## polar orthorhombic ZrO2 (space group Pca2_1) with 3.12% of the cations replaced by Ca and 6.25% by Nb, σ = 0, single SQS configuration, Zr29Nb2CaO64
r2SCAN+rVV10 results
effective number of nearest neighbors of O: 3.3
mean O bond length: 2.137 Å

## hafnium dioxide (HfO2) [No. 14], monoclinic baddeleyite, a < b < c, β = 100°, under uniaxial compressive stress along [001]
r²SCAN results
remark: past the first instability in r2SCAN
d(Hf–O) of the most stretched bond at compressive strain ε_c = 20%: 2.161 Å
d(Hf–O) of the most stretched bond at compressive strain ε_c = 22%: 2.180 Å
d(Hf–O) of the most stretched bond at compressive strain ε_c = 24%: 2.201 Å
d(Hf–O) of the most stretched bond at compressive strain ε_c = 25%: 2.217 Å
d(Hf–O) of the most stretched bond at compressive strain ε_c = 25.5%: 2.226 Å

## H-terminated Si(001)-(2×1) under −3.0% biaxial strain, reaction Si3H8(g) + H* → SiH3* + Si2H6(g) (exchange with a surface group; the molecule's Si atom gives one of its own H atoms to the leaving group, and takes the surface's) at a surface Si atom, 2.22 nm² surface cell
ωB97M-V//r2SCAN+rVV10 results
remark: not checked against measurements; a higher saddle may lie on the way; a lower path may exist
ΔE‡ (from the adsorbed state): 2.02 eV
ΔE_TS with reactants at infinite separation as reference: 1.46 eV
reverse reaction barrier relative to the adsorbed product state: 2.12 eV
energetic span of the reaction path, desorption included (largest rise from any state to a later one): 2.02 eV

## a-InGaZnO4, O atom (neighbours Ga at 1.80 Å (which has 4 O), Zn at 1.93 Å (4 O), In at 2.15 Å (4 O); 3.04 Å from the defect) at an O vacancy (charge +1; the missing O was bonded to 2 In, 1 Ga and 1 Zn; nearest metals In at 2.0 Å, Zn at 2.2 Å, Ga at 2.3 Å, In at 2.8 Å and Zn at 3.2 Å)
LAK on r2SCAN geometries results
remark: not checked against measurements; a learned potential made the glass; it may ionize in a larger cell; this form is never the stable one in HSE06
Fermi contact coupling A_iso of ¹⁷O: -74.5 MHz
principal ¹⁷O hyperfine coupling constant of smallest magnitude: -64.5 MHz
intermediate-magnitude principal value of the ¹⁷O hyperfine tensor: -65.3 MHz
largest-magnitude principal component of the oxygen-17 hyperfine interaction: -93.9 MHz

## B–F bond cleavage in [B(OH)F2-F]⁻ by OH⁻ in aqueous solution, explicit solvation by 3 extra waters, 1 molar etchant, dissociative channel
LC-ωPBE-D3(BJ)/SMD//B3LYP-D4 results
remark: this method missed its lab check; the change with temperature is unreliable; continuum solvation is poor at so high a charge
base-10 logarithm of the per-bond Eyring rate in s⁻¹ at 80 °C and an etchant concentration of 1 mol L⁻¹: -2.4

## gaseous GaCl2(NH3), name: amminedichlorogallium
B2GP-PLYP-D3(BJ)//ωB97X-D3(BJ) results
remark: not checked against measurements
vertical ionization potential: 7.95 eV
adiabatic ionisation potential (AIP): 6.61 eV
VEA: 1.36 eV
AEA to a weakly bound anionic complex of fragments: 2.36 eV
VDE (anion optimizes to a loose complex of fragments): 3.89 eV

## TiN(111) with a complete NH monolayer at the would-be N positions, Cl atom (in Cl3Ti; bonded to Ti; accepting an H bond from N; Cl-Ti 2.43 Å) of the adsorbed product of the step N-H* + TiCl4 → N-TiCl3* + HCl, surface coverage 1.08 nm⁻²
PBEsol ΔSCF on r2SCAN+rVV10 geometries results
remark: not checked against measurements; an idealized termination; the product may have lower forms
Cl 2p3/2 core-electron binding energy shift (ΔCEBE) relative to Cl bound to Ti in an isolated TiCl4 molecule once the adsorbate-free substrate's work function is added: -5.92 eV

## otherwise H-terminated Si(001)-(2×1), reaction Br* + H* → HBr(g) (recombinative desorption) at neighbouring atoms of two dimers in one row (Si-Br and Ge-H), 2.36 nm² surface cell
r2SCAN+rVV10 results
remark: this method missed its lab check on barriers; no saddle was found
activation energy E_a: 2.94 eV

## Zn/Zr co-substituted wurtzite GaN with cation-site fractions of 8.33% Zn and 8.33% Zr, (0001) film, -2% epitaxial strain, one Ga40Zn4Zr4N48 SQS supercell
HSE06 on r2SCAN+rVV10 geometries results
remark: this method missed its lab check
theoretical band gap E_g (counting any defect levels): 2.95 eV

## the gas-phase reaction SiH3OCH(CH2N(CH3)2)(CH3) → SiHOCH(CH2N(CH3)2)(CH3) + H2
PBE0-D3(BJ) results
remark: the same calculation in ωB97M-V missed its lab check on main-group barriers
activation enthalpy ΔH‡ at 298 K, one step: 240.9 kJ mol⁻¹
activation entropy ΔS‡ at 298 K, 1 bar, one step: -5 J/(mol K)

## O(2×1)/Mo(110) with threefold-hollow adsorption at θ_O = 0.5, surface Mo atom (bonded to O and 10 Mo, and to C and Ru of the adsorbate; 1.2 Å below the adsorbate-free surface's top heavy atom; one of 2 alike) beside reacted tricarbonyl(1,3-cyclohexadiene)ruthenium (split into C8H8O2Ru (on Mo and O) and CO (on Mo)), surface coverage 0.89 nm⁻²
r2SCAN+rVV10 results
remark: other products may be lower
bond length d(Mo-O): 2.16 Å
lower end of the Mo–Mo bond-length range: 2.60 Å
longest Mo–Mo bond: 3.16 Å
length of the Mo-C bond to the adsorbed species: 2.14 Å
length of the Mo-Ru bond to the adsorbed species: 2.65 Å

## hafnon (hafnium orthosilicate), hydrogen–nitrogen complex (H(i)–N(O)), charge +1, spin 1/2, about C1 symmetry, nucleus: Hf with 7 O at 2.04 to 2.30 Å, 1 N at 2.23 Å and 1 H at 2.55 Å, 2.23 Å from the atom with the most spin
HSE06 results
remark: this charge is never the stable one
net spin within the atom's Voronoi cell: -0.010 electrons
atomic d spin population ρ_d (PAW sphere): -0.010 electrons

## gas-phase reaction GaMe2(NC4H8) → GaMe2 + NC4H8, NC4H8: pyrrolidino
a collision-limit estimate on r2SCAN-D4//PBE0-D3(BJ) results
remark: not checked against measurements
log₁₀ of the upper-bound high-pressure-limit rate coefficient in s⁻¹ at 200 °C: -14.1
log₁₀ of the upper-bound high-pressure-limit rate coefficient in s⁻¹ at 300 °C: -8.3
log₁₀ of the upper-bound high-pressure-limit rate coefficient in s⁻¹ at 400 °C: -4.1

## process e⁻ + In(SiCl3)Cl2 → InCl2⁻ + SiCl3 (DEA, gas phase)
r2SCAN-D4//ωB97X-D3(BJ) results
remark: not checked against measurements
thermochemical onset at 0 K: -0.92 eV

## wurtzite GaN with B on 4.17% of the cation sites, (0001) film at +2% biaxial strain, one quasi-random Ga46B2N48 cell
r2SCAN+rVV10 results
remark: not checked against measurements
longitudinal wave velocity along the c axis at constant electric displacement: 8.04 km/s

## α-cristobalite SiO2(101) with 4.9 single silanols per nm², C atom (in C3H9O3Si; bonded to 3 H and O; one of 3 alike) of the adsorbed product of the step O-H* + SiPh(OMe)3 → O-Si(OMe)3* + C6H6, coverage 0.61 per nm²
PBEsol ΔSCF on r2SCAN+rVV10 geometries results
remark: not checked against measurements; the product may have lower forms
core-level C 1s binding-energy shift (relative to C bonded to 3 H and O in gaseous SiPh(OMe)3): 0.19 eV

## single Rh atom on freestanding graphene containing a 21.8° tilt grain boundary composed of 5-7 rings
rev-vdW-DF2 on r2SCAN+rVV10 geometries results
remark: the same calculation in r2SCAN+rVV10 missed its lab check
E_sheet + E_free atom − E_sheet+atom at the most stable site: 2.33 eV
energy at the penetration transition state, referenced to the free atom: 2.68 eV
energy at the most stable site relative to an adatom on the pristine sheet: -0.56 eV
energy of the penetration transition state referenced to the adatom on the pristine sheet: 4.45 eV

## reaction Rh(Me-amd)(CO)2* → Rh(CO)2* + Me-amd* on Si-terminated MnP-type RhSi(011) (axes b < a < c), Me-amd: N,N'-dimethylacetamidinate
rev-vdW-DF2 results
remark: this method puts whole depositions too far uphill
reaction energy relative to isolated adsorbed species, without coadsorbate interactions: -0.69 eV

## polar o-phase of HfO2 (space group Pca2_1) doped with W at 12.5% of cation sites and charge-balanced by vacancies on 6.25% of cation sites, σ = 0, single SQS configuration, Hf26W4O64
r2SCAN+rVV10 results
remark: not checked against measurements
orientationally averaged ε_∞: 4.83

## dizirconium silicide (Zr2Si) [No. 140], vacancy-mediated Zr self-diffusion jump, jump vector (0.18, 0.18, -0.5) in fractional coordinates, jump length 3.17 Å
RPBE + a wind-force scattering model results
remark: the same calculation in r2SCAN missed its lab check; not relaxed in its magnetic state; its sign is often wrong in transition metals
electron-wind parameter K = ρZ_wind for I ∥ jump vector, counted negative when the wind drives the atom along the electron flow: 482 micro-ohm cm

## amorphous mixed oxide of indium, gallium and zinc in the atomic proportions 1:2:1, In atom (neighbours O at 2.09, 2.13, 2.14, 2.20 and 2.27 Å; nearest metal Zn at 3.22 Å; 3.78 Å from the defect) at an O vacancy (charge +1; the missing O was bonded to 3 In and 1 Ga; nearest metals In at 2.4 Å, In at 2.4 Å, In at 2.6 Å, Ga at 2.9 Å and Zn at 3.1 Å)
HSE06 on r2SCAN geometries results
remark: not checked against measurements; a learned potential made the glass; it may ionize in a larger cell; this method's Ga and In couplings were 30 to 70% too small in two measured radicals; the isotropic part lacks core polarization; this form is never the stable one in HSE06
isotropic hyperfine constant A_iso of ¹¹⁵In: 106 MHz
weakest principal hyperfine coupling to the indium-115 nucleus: 105 MHz
¹¹⁵In hyperfine interaction along the principal axis of second-strongest coupling: 106 MHz
strongest principal hyperfine coupling to the indium-115 nucleus: 107 MHz

## polar orthorhombic (Pca21) Hf0.5Zr0.5O2 with Ga on 3.12% of the cation sites and Ta on 3.12% of the cation sites, stress-free, one quasi-random Hf15Zr15GaTaO64 cell, single domain, axis 1 the long one and 3 along the polarization as counted from fluorite
r2SCAN+rVV10 results
frozen-ion piezoelectric constant e33: 0.63 C/m²
e33 − e33^(0), with e33^(0) the clamped-ion term: -2.25 C/m²
clamped-ion elastic stiffness C33: 442 GPa

## amorphous mixed oxide of indium, gallium and zinc in the atomic proportions 1:1:2, In atom (bonded to 6 O; 3.62 Å from the defect) at interstitial H (charge -1; as H on metal; nearest metals Zn at 1.7 Å, Ga at 1.7 Å, Zn at 2.9 Å, Zn at 3.0 Å and In at 3.3 Å)
LAK on r2SCAN geometries results
remark: such values missed their lab check, which had only other elements; a learned potential made the glass; usually not the lowest form at this charge; includes a lasting rearrangement of the glass
¹¹⁵In NQCC (C_Q): -178 MHz

## non-crystalline In-Ga oxide of metal composition In:Ga = 1:2, O atom (bonded to 1 In and 2 Ga; 3.62 Å from the defect) at interstitial H (charge -1; as H on metal; nearest metals In at 1.8 Å, Ga at 2.1 Å, Ga at 3.1 Å, Ga at 3.4 Å and Ga at 3.7 Å)
r²SCAN results
remark: such values missed their lab check; a learned potential made the glass; usually not the lowest form at this charge
¹⁷O NMR quadrupolar coupling parameter C_Q: 4.72 MHz
asymmetry parameter η of the electric field gradient tensor: 0.07

## amorphous mixed oxide of indium, gallium and zinc in the atomic proportions 3:2:1, O atom (bonded to 3 In and 1 Ga; 3.33 Å from the defect) at interstitial H (charge +1; as a hydroxyl; nearest metals Ga at 2.4 Å, In at 2.6 Å, Zn at 2.6 Å, Ga at 2.8 Å and In at 3.1 Å)
HSE06 on r2SCAN geometries results
remark: such values missed their lab check; a learned potential made the glass
¹⁷O NMR quadrupolar coupling parameter C_Q: -2.26 MHz

## Mn-doped monoclinic HfO2 (P21/c) with Mn on 6.25% of cation sites and charge-compensating vacancies on 3.12% of O sites, σ = 0, single SQS configuration, Hf30Mn2O62
r2SCAN+rVV10 results
crystal density: 9.773 g/cm3
effective polar phonon frequency: 343 1/cm

## Cu at the Σ5 (210)[001] symmetric tilt grain boundary in fcc Rh, substituting for Rh, 1.24 solute atoms per nm²
PBEsol + Landauer transport results
remark: the same calculation in r2SCAN missed its lab check on pure metals' clean boundaries; may not be converged
excess specific resistance relative to the clean boundary: 0.045 fΩ m²
specific resistance: 0.363 fΩ m²
1 − T̄ (T̄ = mean electron transmission probability): 45.9 %
specific Landauer conductance (per unit area): 1.265 ×10¹⁵ S/m²

## cerium-doped tetragonal-phase HfO2 (P42/nmc), doping level 37.5% of cation sites, σ = 0, single SQS configuration, Hf20Ce12O64
LDA results
remark: the same calculation in r2SCAN+rVV10 missed its lab check; the tetragonal cell is distorted, and is tetragonal only on average
mean strain-clamped static permittivity, electronic plus ionic: 33.7
lowest principal static dielectric constant at constant strain: 26.0
ε_2^S (static, ε_1^S ≤ ε_2^S ≤ ε_3^S, principal values): 36.8
greatest principal value of the static relative permittivity tensor at zero strain change: 38.2

## H3SiNMe2 adsorbed on the clean Ni(111) surface, coverage 1.20 per nm², reacted: split into SiC2H8N (on Ni) and H (on Ni), 1 Si-H bond opened
r2SCAN+rVV10 results
d_min(Si_ads-Ni_surf): 2.18 Å
d_min(N_ads-Ni_surf): 2.08 Å
d_min(H_ads-Ni_surf): 1.58 Å

## reaction 2 Al(CH3CH(CH2)CH3)3(g) + 1/2 [RhCl(CO)2]2(g) → RhAl(s) + Al(CH3CH(CH2)CH3)2Cl(g) + 4 CH3C(CH2)CH3(g) + 2 CO(g) + 2 H2(g)
ωB97M-V with measured sublimation enthalpies and rev-vdW-DF2's formation energy of the solid results
remark: this method missed its lab check
enthalpy of reaction at 298 K: -0.05 eV

## Ir + NO dissociation channel of the isolated Ir(NO) molecule
PBE0-D3(BJ)//ωB97X-D3(BJ) results
remark: not checked against measurements; includes a large, rough spin-orbit shift
bond dissociation energy at 0 K: 2.66 eV

## hydroxylated bixbyite In2O3(111), with 3.4 bridging OH per nm², surface O atom (bonded to In, and to Hf of the adsorbate; accepting an H bond from O; 0.7 Å above the adsorbate-free surface's top heavy atom) beside the adsorbed product of the step O-H* + Hf(NEtMe)4 → O-Hf(NEtMe)3* + HNEtMe, coverage 0.56 per nm²
HSE06 ΔSCF on r2SCAN+rVV10 geometries results
remark: its lab check passed, but had no case like this; the product may have lower forms; less sure, as electrons probably drifted into a level that the hole pulls down
O 1s XPS binding energy referred to the vacuum level of the surface before adsorption and calibrated to a single measured peak: 533.51 eV
O 1s relative binding energy (substrate line set to zero): -0.31 eV